cubic Si7C in P-43m, no. 215, substitutional boron on the carbon site, 1 of 4 replaced; revPBE (remark: doubtful); N(E) within ~0.4 eV of E_F 0.137 states/eV per atom
hexagonal SnMoS4 in P-6m2, no. 187, substitutional hafnium on the tin site, -2% (0001) epitaxial strain, dopant fraction 1/4; vdW-DF-cx (remark: doubtful: it includes the strain energy of another functional's geometry); substitution energy E_sub -4.2 eV